Computed values

MACE-MPA-0 (machine-learned potential) predicts that Fe₄Co₃Pd (No. 123) (P4/mmm ordered phase, 33% dissimilar pairs) has a relative energy vs. Im-3m ordering of -27.71 meV/atom.
WC predicts that gallium-I (under biaxial strain of +1% in the (100) plane) has a mean Fermi velocity ⟨vF⟩ of 7.884 10⁵ m/s.
DFT (PBEsol) gives BaSrCd₄Si₄ (No. 8) (under biaxial strain of +3% in the (001) plane) a mean atomic volume of 23.6 Å3/atom.
DFT (PBEsol) predicts that Ga₃Li (No. 221) has an average DOS within approximately ±0.2 eV of the Fermi level of 0.343 states/eV per atom.
DFT (PBEsol) gives Sn2LaTaO6 (Pmm2) a mean atomic volume of 16.6 Å3/atom.
rev-vdW-DF2 predicts that GaPbTe (No. 166) has a formation enthalpy of -0.02 eV per atom.
MACE-MPA-0 (machine-learned potential) predicts that Sc₂PbS₄ (No. 62) (+3% axial strain along [001] at fixed cross-section) has a strain energy Es of 5.654 meV/atom and a uniaxial normal stress (compression negative) of 2.344 GPa.
MACE-MPA-0 (machine-learned potential) predicts that HfTaNbSi₆ (No. 3) has a frequency of the lowest Γ-point optical mode (negative values denote imaginary frequencies) of 111.0 cm-1.